hexagonal CsCaAt₃ (#194)
functional: PET-MAD-S 1.6 (machine-learned potential)
heat of formation: -1.74 eV atom⁻¹

orthorhombic ordered YFe₂Si₁.₅Ge₀.₅ (#38), +2.4% biaxial strain in the (001) plane, other dimensions held
functional: DFT (PBEsol)
lowest zone-centre optic mode frequency (negative when imaginary): 112.3 cm-1

La6Al2NO (Fm-3m)
functional: PET-OMAD-S (machine-learned potential)
polycrystalline P-wave velocity: 4.109 km/s
vt (polycrystal): 2.135 km/s
Debye temperature ΘD from the average sound velocity: 241.5 K

La2RhZnC (P4/mmm)
functional: r2SCAN meta-GGA
heat of formation: -0.43 eV atom⁻¹

monoclinic K₂CaMg₂Te₄ (#12)
functional: r2SCANh
calculated min. direct gap: 3.054 eV

BaSr2InO (P4/mmm)
functional: SevenNet-0 (machine-learned potential)
heat of formation: -1.36 eV atom⁻¹

tetragonal LaRh₂PdB (#123)
functional: DFT (PBEsol)
density of states within about 0.4 eV of the Fermi energy: 0.214 states/eV per atom
highest Gamma-point phonon wavenumber of the calculated cell: 603.1 cm-1

Na2CsNbO4 (I-42m)
functional: HSE06 hybrid DFT
remark: doubtful
hole conductivity effective mass (directional harmonic mean): 2.351 m0

tetragonal ordered Sr₀.₅Ca₀.₅ZnCl₄ (#82)
functional: PET-MAD-S 1.6 (machine-learned potential)
heat of formation: -2.10 eV atom⁻¹

monoclinic ordered CuIn₀.₅Ga₀.₅SeTe (#5), +3% biaxial strain in the (001) plane, other dimensions held
functional: DFT (PBEsol)
remark: without LO-TO splitting
highest phonon wavenumber at q = 0 (without LO–TO splitting): 193 cm-1

1T-PdSe2 (P-3m1)
functional: HSE06+D3(BJ)
calculated energy gap: 0.00 eV
expt.: PdSe2 (distorted pyrite-type orthorhombic, Pbca): band gap 0.4 eV

infinite-layer CaCuO₂, +1% biaxial strain in the (100) plane
functional: SOGGA
lowest zone-centre optic mode frequency (negative when imaginary): 109.2 cm-1